Computed values

r2SCAN+U run on Ti3O5F (P-1) finished: Vzz(F) = -6.91 ×10²¹ V/m², ηQ(F) = 0.49
r²SCAN run on ZrNb2Sn (Cmcm) finished: Vzz(Zr) = 3.54 ×10²¹ V/m², ηQ(Zr) = 0.91, absolute value of the nuclear quadrupole coupling constant of zirconium = 15.1 MHz, highest zero-field quadrupole resonance frequency of the Zr nuclei = 4.04 MHz, Vzz(Sn) = -2.67 ×10²¹ V/m², ηQ(Sn) = 0.85
r2SCAN+rVV10 run on TlPbYBr6 (P-31c) finished: Vzz(Br) = -11.6 ×10²¹ V/m², ηQ(Br) = 0.22, absolute value of the nuclear quadrupole coupling constant of bromine = 86.4 MHz, highest zero-field quadrupole resonance frequency of the Br nuclei = 43.5 MHz
r²SCAN run on GaAl2CrS6 (C2/c) finished: Vzz(Ga) = -5.15 ×10²¹ V/m², ηQ(Ga) = 0.04, absolute value of the nuclear quadrupole coupling constant of gallium = 21.3 MHz, highest zero-field quadrupole resonance frequency of the Ga nuclei = 10.6 MHz, Vzz(Al) = 1.03 ×10²¹ V/m², ηQ(Al) = 0.85
r²SCAN run on Ti2Zn2In (Cmmm) finished: Vzz(Ti) = -3.96 ×10²¹ V/m², ηQ(Ti) = 0.55, absolute value of the nuclear quadrupole coupling constant of titanium = 23.7 MHz, highest zero-field quadrupole resonance frequency of the Ti nuclei = 4.91 MHz, Vzz(Zn) = 3.80 ×10²¹ V/m², ηQ(Zn) = 0.70
r²SCAN run on PdCu2Zn4 (I4/mmm) finished: Vzz(Pd) = 5.31 ×10²¹ V/m², ηQ(Pd) = 0.00, absolute value of the nuclear quadrupole coupling constant of palladium = 84.7 MHz, highest zero-field quadrupole resonance frequency of the Pd nuclei = 25.4 MHz, Vzz(Cu) = 1.90 ×10²¹ V/m², ηQ(Cu) = 0.14
r2SCAN+U+rVV10 run on KCdCo2Cl8 (P-1) finished: Vzz(K) = 0.44 ×10²¹ V/m², ηQ(K) = 0.77, absolute value of the nuclear quadrupole coupling constant of potassium = 0.646 MHz, highest zero-field quadrupole resonance frequency of the K nuclei = 0.353 MHz, Vzz(Cd) = 2.12 ×10²¹ V/m², ηQ(Cd) = 0.60
r2SCAN+U run on FeInVF6 (C2) finished: Vzz(V) = -7.57 ×10²¹ V/m², ηQ(V) = 0.02, absolute value of the nuclear quadrupole coupling constant of vanadium = 9.52 MHz, highest zero-field quadrupole resonance frequency of the V nuclei = 2.04 MHz